Calculated properties

Calculations on Mo2SSe2Te (#156) (ε_biax = +1% in the (0001) plane) with r2SCAN meta-GGA yield a calculated Eg of 0.43 eV. With DFT (PBEsol), we obtain for Li3AuCl4 (I4/mmm) an average DOS within approximately ±0.2 eV of the Fermi level of 0.087 states/eV per atom. With PBEsol0, we obtain for Sc2Ge2Se2S3 (P3m1) (+1% biaxial strain in the (0001) plane) a calculated direct gap Eg,dir of 1.909 eV. Calculations on GeSiO4 (#4) with HSE06@PBE yield a calculated Eg of 5.91 eV.